Calculated properties

GGA-PBEsol run on AlIn3La2Te6 in Cm, No. 8 (remark: doubtful: the cell and its end members may not have kept one structure) finished: energy of mixing from LaInTe2 and AlInTe2 in the R3m structure = 46.64 meV/atom